Calculated properties

crystal; space group; case; method; result
Ge3Si3N8; Cc; +1% biaxial strain in the (010) plane; DFT-PBE; electron effective mass 0.36 m0
InScN2; P4/mmm; -0.75% uniaxial strain along [001]; optB88-vdW; V/N 12.4 A^3/atom